Calculations on SrAu₂O₄ (I4₁/a, No. 88) with PBE+D3 yield an enthalpy of formation of -1.19 eV/atom.

Calculations on the point defect Ga_Sn in stannous oxide (Pmmn, No. 59) (under -1.6% of biaxial strain in the (100) plane, 6.25% Ga) with rev-vdW-DF2 yield an a of 3.777 Å, a b-axis lattice constant of 3.857 Å, a c lattice constant of 4.672 Å, an avg. dopant–NN distance (4 neighbors) of 2.161 Å and a change in cell volume per atom of -1.862 %.

Calculations on a neutral Se vacancy (site 1 of 6) in a sheet of BiSb3Se6 (20-atom cell, from the pure elements) with PBEsol yield a formation enthalpy of 1.43 eV.

Calculations on the point defect Ge_Ga in InGaO₃ (R3c, No. 161) (1 in 8) with PET-OMat-S (machine-learned potential) yield an energy of substitution of 1.21 eV.

Calculations on CsRbH₄P₂O₈ (Pm, No. 6) with PBE yield a highest Gamma-point phonon wavenumber of the calculated cell of 2812 cm-1.

Calculations on the (001) face of MnP-type palladium monogermanide (Pnma, No. 62) (6.2 Å film) with PET-OMAD-S (machine-learned potential) yield a specific surface energy of 1.27 J/m^2.

In the lab, LiNbO3 (R3c) shows a Young's modulus of 170 GPa. In the lab, LiNbO3 (trigonal, R3c) shows a shear modulus of 66.86 GPa (single crystal, 298 K, Hill average of single-crystal constants, adiabatic, ultrasonic pulse). Calculations on ilmenite LN with MACE-MPA-0 (machine-learned potential) yield a shear modulus (VRH average) of 30.88 GPa, a Young's modulus E in the Hill approximation of 81.44 GPa, a C11 of 170.3 GPa, a C12 of 72.11 GPa, a C13 of 20.67 GPa and a C33 of 127.9 GPa.

With PET-OMAD-S (machine-learned potential), we obtain for the (0001) surface of D019 Ti3Ga (P63/mmc) (16.1 Å film) a specific surface energy of 1.88 J/m^2.

With SCAN, we obtain for PtNiSi2 (Pm) (remark: doubtful: it includes the strain energy of another functional's geometry) an enthalpy of formation of -0.67 eV/atom.

Calculations on Ni₈SnGeSi₆ (Amm2, No. 38) with PBEsol yield a cell volume per atom of 12.2 Å³ per atom.

Calculations on the (111) face of cubic calcium fluoride (18.8 Å film) with r2SCAN yield an E_vac − E_CBM of 0.86 eV.

Calculations on Al₂PAs (P1, No. 1) with PBE yield a computed band gap Eg of 1.47 eV.

Calculations on the (101̄0) face of PbZnSSe (P6₃mc, No. 186) (3.4 Å film) with r2SCAN yield a specific surface energy of 0.29 J/m^2.

With PBE, we obtain for Mg₃Cd₃Zn₆Se₈S₄ (Cm, No. 8) (remark: doubtful: it includes the strain energy of another functional's geometry) a mixing enthalpy with respect to P3m1 MgCdZn₂S₄ and P3m1 MgCdZn₂Se₄ of 3.426 meV atom⁻¹.

Calculations on ZrMoWN3 (Cmc21) with r2SCAN yield a computed band gap Eg of 0.00 eV.

With PBE, we obtain for the (110) face of cubic tin(II) telluride (4.5 Å film) an ionisation energy of 4.59 eV.